{"formula": "Na4FePtO6", "sg": "No. 5", "xc": "r²SCAN+U", "Fermi-level DOS projected onto Fe 3d orbitals (per eV per Fe atom)": 0.28, "Fermi-level DOS projected onto Pt 5d orbitals (per eV per Pt atom)": 1.75, "Fermi-level DOS projected onto O 2p orbitals (per eV per O atom)": 0.62}
{"formula": "Ti5Ta5Nb2", "sg": "No. 2", "xc": "r2SCAN", "Fermi-level DOS projected onto Ti 3d orbitals (per eV per Ti atom)": 1.60, "Fermi-level DOS projected onto Ta 5d orbitals (per eV per Ta atom)": 1.04, "Fermi-level DOS projected onto Nb 4d orbitals (per eV per Nb atom)": 1.12}
{"formula": "Co2Ni5Ir2", "sg": "No. 2", "xc": "r2SCAN", "Fermi-level DOS projected onto Co 3d orbitals (per eV per Co atom)": 0.97, "Fermi-level DOS projected onto Ni 3d orbitals (per eV per Ni atom)": 0.98, "Fermi-level DOS projected onto Ir 5d orbitals (per eV per Ir atom)": 0.85}
{"formula": "Ni3CoSe6", "sg": "No. 146", "xc": "r2SCAN", "Fermi-level DOS projected onto Ni 3d orbitals (per eV per Ni atom)": 0.57, "Fermi-level DOS projected onto Co 3d orbitals (per eV per Co atom)": 0.54, "Fermi-level DOS projected onto Se 4p orbitals (per eV per Se atom)": 0.42}
{"formula": "Na2PaPuSe4", "sg": "P2/m", "xc": "r²SCAN+rVV10", "Fermi-level DOS projected onto Pa 6d orbitals (per eV per Pa atom)": 0.36, "Fermi-level DOS projected onto Pa 5f orbitals (per eV per Pa atom)": 1.18, "Fermi-level DOS projected onto Pu 6d orbitals (per eV per Pu atom)": 0.18, "Fermi-level DOS projected onto Pu 5f orbitals (per eV per Pu atom)": 1.30, "Fermi-level DOS projected onto Se 4p orbitals (per eV per Se atom)": 0.036}
{"formula": "Sc4AuSnN", "sg": "No. 63", "xc": "r2SCAN", "Fermi-level DOS projected onto Sc 3d orbitals (per eV per Sc atom)": 0.73, "Fermi-level DOS projected onto Au 5d orbitals (per eV per Au atom)": 0.067, "Fermi-level DOS projected onto Sn 5s orbitals (per eV per Sn atom)": 0.004, "Fermi-level DOS projected onto Sn 5p orbitals (per eV per Sn atom)": 0.13, "Fermi-level DOS projected onto N 2p orbitals (per eV per N atom)": 0.030}
{"formula": "LaCu10Ag", "sg": "No. 47", "xc": "r2SCAN", "Fermi-level DOS projected onto La 5d orbitals (per eV per La atom)": 0.76, "Fermi-level DOS projected onto La 4f orbitals (per eV per La atom)": 0.072, "Fermi-level DOS projected onto Cu 3d orbitals (per eV per Cu atom)": 0.082, "Fermi-level DOS projected onto Ag 4d orbitals (per eV per Ag atom)": 0.023}
{"formula": "TiRh2Sn2", "sg": "No. 59", "xc": "r2SCAN", "Fermi-level DOS projected onto Ti 3d orbitals (per eV per Ti atom)": 0.65, "Fermi-level DOS projected onto Rh 4d orbitals (per eV per Rh atom)": 0.37, "Fermi-level DOS projected onto Sn 5s orbitals (per eV per Sn atom)": 0.032, "Fermi-level DOS projected onto Sn 5p orbitals (per eV per Sn atom)": 0.19}
{"formula": "La12Y3Sc", "sg": "P4/mmm", "xc": "r2SCAN", "Fermi-level DOS projected onto La 5d orbitals (per eV per La atom)": 0.73, "Fermi-level DOS projected onto La 4f orbitals (per eV per La atom)": 0.083, "Fermi-level DOS projected onto Y 4d orbitals (per eV per Y atom)": 0.75, "Fermi-level DOS projected onto Sc 3d orbitals (per eV per Sc atom)": 0.68}
{"formula": "Sr2Pt3Zn6", "sg": "No. 189", "xc": "r2SCAN", "Fermi-level DOS projected onto Sr 4d orbitals (per eV per Sr atom)": 0.36, "Fermi-level DOS projected onto Pt 5d orbitals (per eV per Pt atom)": 0.16, "Fermi-level DOS projected onto Zn 3d orbitals (per eV per Zn atom)": 0.007}
{"formula": "Ti6WRh5", "sg": "No. 65", "xc": "r2SCAN", "Fermi-level DOS projected onto Ti 3d orbitals (per eV per Ti atom)": 0.98, "Fermi-level DOS projected onto W 5d orbitals (per eV per W atom)": 0.25, "Fermi-level DOS projected onto Rh 4d orbitals (per eV per Rh atom)": 0.75}
{"formula": "Sc4PtCu3", "sg": "No. 166", "xc": "r2SCAN", "Fermi-level DOS projected onto Sc 3d orbitals (per eV per Sc atom)": 0.72, "Fermi-level DOS projected onto Pt 5d orbitals (per eV per Pt atom)": 0.13, "Fermi-level DOS projected onto Cu 3d orbitals (per eV per Cu atom)": 0.12}
{"formula": "Rh2TaIn", "sg": "Pmmm", "xc": "r2SCAN", "Fermi-level DOS projected onto Rh 4d orbitals (per eV per Rh atom)": 0.55, "Fermi-level DOS projected onto Ta 5d orbitals (per eV per Ta atom)": 0.93, "Fermi-level DOS projected onto In 5s orbitals (per eV per In atom)": 0.020, "Fermi-level DOS projected onto In 5p orbitals (per eV per In atom)": 0.26}
{"formula": "CaLaGaAl", "sg": "No. 216", "xc": "r2SCAN", "Fermi-level DOS projected onto Ca 3d orbitals (per eV per Ca atom)": 0.48, "Fermi-level DOS projected onto La 5d orbitals (per eV per La atom)": 0.72, "Fermi-level DOS projected onto La 4f orbitals (per eV per La atom)": 0.15, "Fermi-level DOS projected onto Ga 4s orbitals (per eV per Ga atom)": 0.040, "Fermi-level DOS projected onto Ga 4p orbitals (per eV per Ga atom)": 0.44, "Fermi-level DOS projected onto Al 3p orbitals (per eV per Al atom)": 0.58}
{"formula": "NbMo4Cr", "sg": "No. 123", "xc": "r2SCAN", "Fermi-level DOS projected onto Nb 4d orbitals (per eV per Nb atom)": 0.33, "Fermi-level DOS projected onto Mo 4d orbitals (per eV per Mo atom)": 0.32, "Fermi-level DOS projected onto Cr 3d orbitals (per eV per Cr atom)": 0.51}
{"formula": "Y2PdCuGa4", "sg": "Amm2", "xc": "r2SCAN", "Fermi-level DOS projected onto Y 4d orbitals (per eV per Y atom)": 0.51, "Fermi-level DOS projected onto Pd 4d orbitals (per eV per Pd atom)": 0.11, "Fermi-level DOS projected onto Cu 3d orbitals (per eV per Cu atom)": 0.076, "Fermi-level DOS projected onto Ga 4s orbitals (per eV per Ga atom)": 0.022, "Fermi-level DOS projected onto Ga 4p orbitals (per eV per Ga atom)": 0.17}